Simulation summary

compound	case	method	density of states within about 0.2 eV of the Fermi level [states/eV per atom]
Y2CuAs2	(11-20) film, about 8 Å thick (on the ordered crystal's own axes)	DFT-PBEsol	0.569
BaMgAu₂Zn	(100) slab, t ≈ 9 Å, outermost Au atoms replaced with Cd	DFT-HSE06	0.553